DFT results

With r2SCAN+rVV10, we obtain for an O atom (bonded to C and Al, and to Hf of the surface) of intact adsorbed AlMe2(OiPr) on F-terminated m-HfO<sub>2</sub>(-111) (18.3 F nm⁻²) (coverage 0.76 per nm²) (remark: the surface is metastable, as it has a lower form; a bond of the surface opens) a length of the O–C bond of 1.47 Å, a length of the O–Al bond of 1.93 Å, a bond length between adsorbate O and surface Hf of 2.03 Å and a vertical distance above the highest heavy atom of the adsorbate-free surface of 1.4 Å.

With DD-PBE0 on HSE06 geometries, we obtain for the complex formed by Li at the Ga position and Al at the Ga position in gallium mononitride (charge 0, spin 1, about C1 symmetry, nucleus: Ga with 4 N at 1.92 to 1.94 Å, 1.94 Å from the atom with the most spin) (remark: the isotropic part lacks core polarization) an isotropic hf interaction constant a of ⁶⁹Ga of -50.2 MHz and an anisotropic part (A∥ − a<sub>iso</sub>)/2 of the ⁶⁹Ga hyperfine interaction of 0.85 MHz.

With r2SCAN, we obtain for an In atom (bonded to 5 O; 3.42 Å from the defect) at interstitial H (charge -1; as H on metal; nearest metals Zn at 1.7 Å, In at 1.9 Å, In at 2.3 Å, In at 3.1 Å and In at 3.4 Å) in amorphous In-Zn oxide (In:Zn = 5:1) (remark: such values missed their lab check, which had only other elements; a learned potential made the glass; usually not the lowest form at this charge) a quadrupole coupling constant C_Q of ¹¹⁵In of 133 MHz and an EFG asymmetry parameter η of 0.60.

Calculations on the reaction Si-O + HF → Si-F + H-O of one molecule with one Si-O bond in La<sub>2</sub>Si<sub>2</sub>O<sub>7</sub> in non-crystalline form (at one 1.66 Å bond picked as typical, with the attacked Si bonded to 4 O, and the leaving O to 2 Si at an angle of 118° to the bond) with rev-vdW-DF2 on r2SCAN+rVV10 geometries (remark: barely checked against measurements; a learned potential made the glass; other bonds change too; probably about 0.2 eV too low, to judge by coupled cluster on molecules; the search is unsure in glasses with a metal; the highest of 2 saddles; the attacked bond doesn't fully break) yield a transition-state energy relative to the gas-phase molecule and pristine glass of 0.64 eV.